gaseous S2Cl2⁺ (doublet, cation of: disulfur dichloride) was studied in ωB97X-D3(BJ), where its sulfur–chlorine bond length equals 1.960 Å and its S–S separation equals 1.996 Å.